Simulation summary

V₂GaO₄ in P2/c by r2SCAN+U → largest atomic moment 1.96 μB, magnetisation 0.00 T, lead of parallel spins over the best other order -135 meV per magnetic atom
Al₂MnLa₂SrO₉ in P4/nmm by HSE06 → calculated least direct gap 3.64 eV, density 6.32 g/cm³, energy above competing phases 0 meV/atom
MoPO₄·H₂O in C2/c by a test of r2SCAN's magnetic order (no splitting calculated) (remark: not an altermagnet) → mean altermagnetic splitting in HSE06 0.000 eV
MoFe₂O₆ in R3m by r2SCAN+U, by a search for non-collinear orders → net moment with spins free to turn 0.00 μB per formula unit
B₃O₃N in Pmc2₁ by the RPA on formation and cohesion (on r2SCAN's orbitals) → formation energy by the RPA -2.11 eV per atom, cohesive energy by the RPA 6.25 eV per atom
AlGa₂Ho₄Si₂ in Amm2 by r2SCAN → volume 21.3 Å³/atom
MgMnScO4 in P43 by r2SCAN+U → formation energy -2.98 eV/atom
OsAlO₄ in Cmmm by HSE06 → calculated band gap 0.00 eV
CoNi3Pt2 in P4/mmm by r2SCAN → net magnetic moment 0.85 μB/atom
V₃Sn₂S₆(01-12) surface in R-3 by r2SCAN → ionization energy 5.03 eV
Nb₄CaO₆ in P4/mmm by r2SCAN → calculated band gap 0.00 eV
Al₂GaMnAs₄(102) surface in I-42m by r2SCAN → surface energy 0.75 J/m2